r²SCAN+D4 gives SeCl₄SO₃ in P-3, trigonal a volumetric mass density of 2.49 g cm⁻³ and an energy above the lowest-energy combination of other phases of 44 meV per atom.